Calculated properties

ordered Hf0.25Zr0.75O2 in P1, No. 1, under uniaxial strain of +3% in the [001] direction; PBE; cell volume per atom: 12.1 Å^3/atom
CdHgZn2S4 in P3m1, at 6 GPa; HSE06@PBE; computed lowest direct band-gap energy E_dir: 1.779 eV
Pt3PdGeSi3 in Pm, No. 6, under biaxial strain of +1.6% in the (001) plane; PET-MAD-S 1.6 (machine-learned potential); strain-induced change in total energy: 5.322 meV/atom; mean in-plane stress σ∥ (positive = tensile): 3.429 GPa
ordered CdSe0.25S0.75 in Pm-3m, No. 221; PET-OMat-S (machine-learned potential); cell volume per atom: 21.6 Å^3/atom
Ag3AsSe3 in R3c, No. 161, under biaxial strain of -1% in the (0001) plane; PBE; direction-averaged hole mass mh (harmonic mean): 0.560 m_e; strain-induced change in total energy: 0.299 meV/atom; mean in-plane stress σ∥ (positive = tensile): -0.190 GPa
hexagonal La2O3 in P-3m1; GW (G₀W₀@PBEsol); computed lowest direct band-gap energy E_dir: 5.775 eV [lab value: La2O3 (C-form, Ia-3): optical gap 5.6 eV (film, onset of strong absorption, UV absorption edge)]
Al4As3Sb in Cm; PBEsol; unit-cell edge length a: 13.60 Å; b: 4.103 Å; unit-cell parameter c: 7.107 Å; mass density: 3.863 g cm⁻³; mean nearest-neighbour (NN) spacing: 2.481 Å; conventional-cell β: 100.0 °
ordered VSe0.5Te1.5 in P3m1, No. 156; PBE+D3(BJ); computed bandgap energy: 0.00 eV